Computed values

Q: What does r2SCAN give for an In atom (bonded to 5 O; 3.84 Å from the defect) at an O vacancy (charge 0; the missing O was bonded to 2 In and 1 Ga; nearest metals Ga at 1.9 Å, In at 1.9 Å, In at 2.4 Å, Zn at 3.3 Å and Zn at 3.4 Å) in low-density amorphous InGaZnO4 (4.75 g/cm³) (remark: such values missed their lab check, which had only other elements; a learned potential made the glass; the structure isn't a minimum in HSE06; the sign means little, as η is near 1)?
A: The C_Q(¹¹⁵In) is 255 MHz and the η (EFG) is 0.92.